First-principles data

HSEsol gives half-Heusler RuNbSb (No. 216) a theoretical E_gap of 1.0 eV.